| Formula | Space group | System | Functional | Remark | Result |
|---|---|---|---|---|---|
| cubic titanium(III) nitride | Fm-3m, no. 225 | W on the Ti site, chemical potentials bounded by the elemental phases or spontaneous vacancy formation, competing compounds not considered | PBEsol on r2SCAN geometries | not checked against measurements | defect formation energy of dissolved W, Ti-rich chemical potentials, bulk W reference 2.32 eV; defect formation energy of dissolved W, N-rich chemical potentials, bulk W reference -0.22 eV |
| densified a-SiO2 | - | one Xe atom, guest in the most stable position of one cell, its centre 2.95 Å from the nearest atom of the empty glass, nearest guest–host pair Xe–O at 3.15 Å | PBE0-D3(BJ) on r2SCAN+rVV10 geometries | not checked against measurements; the glass is a bond-switching model | solution energy (relative to the free gas, negative if bound) -0.04 eV |
| cubic cobalt disilicide | Fm-3m, no. 225 | Ni on the Co site, chemical potentials bounded by the elemental phases or spontaneous vacancy formation, competing compounds not considered | RPBE on r2SCAN geometries | not checked against measurements | defect formation energy of dissolved Ni, Co-rich chemical potentials, bulk Ni reference -0.04 eV; defect formation energy of dissolved Ni, Si-rich chemical potentials, bulk Ni reference -1.28 eV |
| single interstitial Ru atom in a-Ga2O3 | - | charge state +2, EF at midgap, averaged over the lowest-energy site of each cell | r2SCAN+rVV10 on r2SCAN geometries | not checked against measurements; a learned potential made the glass; charge or spin leaves the guest in some cells; an electronic state is unsure | E_sol (ref. bulk Ru) 0.56 eV; E_sol vs. isolated Ru atom -6.11 eV |